Calculated properties

Crystal & Space group & Theory & E_form [eV per atom] \\
\hline
monoclinic W2HfSi6 & C2/m & PET-OMat-S (machine-learned potential) & -0.32 \\